- gas-phase dissociative electron attachment e⁻ + BiPh → Bi + Ph⁻: PBE0-D3(BJ)//ωB97X-D3(BJ) (remark: not checked against measurements) thermochemical threshold energy at 0 K 1.38 eV
- gas-phase EI fragmentation pathway GaH3(CO) + e⁻ → GaH2(CO) + H⁺ + 2e⁻: r2SCAN-D4//ωB97X-D3(BJ) (remark: not checked against measurements) thermochemical threshold energy at 0 K 16.50 eV
- dissociative ionization of gaseous C2HCl3 by electron impact to give CCl2 + CHCl⁺ + 2 e⁻, parent molecule: trichloroethylene: B2GP-PLYP-D3(BJ)//ωB97X-D3(BJ) (remark: this method's mean absolute error is over its lab check's limit) thermochemical threshold energy at 0 K 14.91 eV
- gas-phase DEA reaction PtCl(CO) + e⁻ → Pt(CO) + Cl⁻: CCSD(T)//ωB97X-D3(BJ) (remark: not checked against measurements; includes a large, rough spin-orbit shift) thermochemical threshold energy at 0 K -0.55 eV
- the gas-phase dissociative electron attachment e⁻ + Zn(OH)(hfac) → Zn(OH) + hfac⁻, hfac: hexafluoroacetylacetonato: PBE0-D3(BJ)//ωB97X-D3(BJ) (remark: not checked against measurements) thermochemical threshold energy at 0 K 0.20 eV
- gas-phase EI fragmentation pathway CrO3 + e⁻ → CrO2 + O⁺ + 2e⁻: r2SCAN-D4//ωB97X-D3(BJ) (remark: not checked against measurements; the double hybrid and the other functionals disagree) thermochemical threshold energy at 0 K 18.70 eV
- the gas-phase ion-pair formation e⁻ + SiMe2I2 → SiMe2I⁺ + I⁻ + e⁻: PBE0-D3(BJ)//ωB97X-D3(BJ) (remark: not checked against measurements) thermochemical threshold energy at 0 K 6.96 eV
- gas-phase ion-pair dissociation e⁻ + NiOCl → NiO⁺ + Cl⁻ + e⁻: r2SCAN-D4//ωB97X-D3(BJ) (remark: not checked against measurements) thermochemical threshold energy at 0 K 9.48 eV
- gas-phase ion-pair dissociation e⁻ + WSCl2 → WCl2⁺ + S⁻ + e⁻: ωB97M-V//ωB97X-D3(BJ) (remark: not checked against measurements; a ground state's spin is unsure) thermochemical threshold energy at 0 K 11.36 eV
- gas-phase EI fragmentation pathway Ta(NH2)4 + e⁻ → [Ta(NH2)3]⁺ + NH2 + 2e⁻: CCSD(T)//ωB97X-D3(BJ) (remark: not checked against measurements) thermochemical threshold energy at 0 K 9.54 eV
- the gas-phase ion-pair formation e⁻ + Ga(NMe3) → Ga⁻ + NMe3⁺ + e⁻: r2SCAN-D4//ωB97X-D3(BJ) (remark: not checked against measurements; an atom's spin-orbit lowering may be too small) thermochemical threshold energy at 0 K 7.63 eV
- gas-phase ion-pair process e⁻ + RuF3(OH) → RuF3⁺ + OH⁻ + e⁻: B2GP-PLYP-D3(BJ)//ωB97X-D3(BJ) (remark: not checked against measurements; a ground state's spin is unsure) thermochemical threshold energy at 0 K 11.61 eV
- the gas-phase dissociative ionization e⁻ + Mo(NtBu)F2 → Mo(NtBu)F⁺ + F + 2 e⁻: r2SCAN-D4//ωB97X-D3(BJ) (remark: not checked against measurements) thermochemical threshold energy at 0 K 12.80 eV
- gas-phase DEA reaction SnClBr3 + e⁻ → SnClBr2 + Br⁻: CCSD(T)//ωB97X-D3(BJ) (remark: not checked against measurements) thermochemical threshold energy at 0 K -0.27 eV
- dissociative attachment process e + MnOCl2 → Cl + MnOCl⁻ in the gas phase: PBE0-D3(BJ)//ωB97X-D3(BJ) (remark: not checked against measurements; the double hybrid and the other functionals disagree) thermochemical threshold energy at 0 K 0.26 eV
- gas-phase dissociative ionization e⁻ + MoO(NMe2) → Mo(NMe2) + O⁺ + 2 e⁻: r2SCAN-D4//ωB97X-D3(BJ) (remark: not checked against measurements) thermochemical threshold energy at 0 K 20.46 eV
- the gas-phase dissociative electron attachment e⁻ + ZrCl2(NH2)2 → ZrCl2(NH2)⁻ + NH2: r2SCAN-D4//ωB97X-D3(BJ) (remark: not checked against measurements) thermochemical threshold energy at 0 K 3.27 eV
- gas-phase ion-pair formation e⁻ + GaCl(NMe3) → GaCl⁻ + NMe3⁺ + e⁻: r2SCAN-D4//ωB97X-D3(BJ) (remark: not checked against measurements) thermochemical threshold energy at 0 K 7.75 eV
- gas-phase dissociative ionization e⁻ + HfMeCl2 → HfCl2 + CH3⁺ + 2 e⁻: ωB97M-V//ωB97X-D3(BJ) (remark: not checked against measurements) thermochemical threshold energy at 0 K 12.77 eV
- gas-phase EI fragmentation pathway MoO2Cl(OH) + e⁻ → MoO2(OH) + Cl⁺ + 2e⁻: ωB97M-V//ωB97X-D3(BJ) (remark: not checked against measurements) thermochemical threshold energy at 0 K 17.16 eV
- gas-phase ion-pair dissociation e⁻ + RuCl(CO)4 → Ru(CO)4⁺ + Cl⁻ + e⁻: ωB97M-V//ωB97X-D3(BJ) (remark: not checked against measurements) thermochemical threshold energy at 0 K 6.50 eV
- gas-phase DEA pathway of SnCl4(OH2) with SnCl4⁻ as the ionic fragment and H2O as the neutral fragment: PBE0-D3(BJ)//ωB97X-D3(BJ) (remark: not checked against measurements) thermochemical threshold energy at 0 K -2.25 eV
- dissociative ionization of gas-phase RuH2(PF3)2 by electron impact to give RuH(PF3)2⁺ + H + 2e⁻: PBE0-D3(BJ)//ωB97X-D3(BJ) (remark: not checked against measurements) thermochemical threshold energy at 0 K 9.99 eV
- gas-phase ion-pair formation e⁻ + Hf(OMe)4(AsH3) → Hf(OMe)4⁻ + AsH3⁺ + e⁻: ωB97M-V//ωB97X-D3(BJ) (remark: not checked against measurements) thermochemical threshold energy at 0 K 10.55 eV
- gas-phase ion-pair process e⁻ + ZnF(NH2) → ZnF⁺ + NH2⁻ + e⁻: B2GP-PLYP-D3(BJ)//ωB97X-D3(BJ) (remark: not checked against measurements) thermochemical threshold energy at 0 K 12.26 eV
- gas-phase dissociative electron attachment e⁻ + W(tBu)F5 → WF5⁻ + tBu: B2GP-PLYP-D3(BJ)//ωB97X-D3(BJ) (remark: not checked against measurements) thermochemical threshold energy at 0 K -0.40 eV
- gas-phase ion-pair formation e⁻ + AlCl2(OEt) → AlCl(OEt)⁺ + Cl⁻ + e⁻: PBE0-D3(BJ)//ωB97X-D3(BJ) (remark: not checked against measurements) thermochemical threshold energy at 0 K 8.61 eV
- gas-phase dissociative electron attachment e⁻ + Si(NH2)(NMe2)2 → Si(NMe2)2 + NH2⁻: B2GP-PLYP-D3(BJ)//ωB97X-D3(BJ) (remark: not checked against measurements) thermochemical threshold energy at 0 K 1.85 eV
- the gas-phase dissociative electron attachment e⁻ + NbOBr → NbO + Br⁻: CCSD(T)//ωB97X-D3(BJ) (remark: not checked against measurements; some of this molecule's thresholds have a large triples correction) thermochemical threshold energy at 0 K 0.56 eV
- dissociative ionization of gas-phase C2HF by electron impact to give C2F⁺ + H + 2e⁻, parent molecule: fluoroacetylene: B2GP-PLYP-D3(BJ)//ωB97X-D3(BJ) (remark: this method's mean absolute error is over its lab check's limit) thermochemical threshold energy at 0 K 16.94 eV
- gas-phase dissociative electron attachment e⁻ + PhPO3H2 → C6H6O2P⁻ (SMILES O=[P](O)c1ccccc1) + OH, parent molecule: phenylphosphonic acid: PBE0-D3(BJ)//ωB97X-D3(BJ) (remark: not checked against measurements) thermochemical threshold energy at 0 K 2.92 eV
- dissociative ionization of gas-phase CH2F by electron impact to give CH2⁺ + F + 2e⁻: B2GP-PLYP-D3(BJ)//ωB97X-D3(BJ) (remark: not checked against measurements) thermochemical threshold energy at 0 K 15.34 eV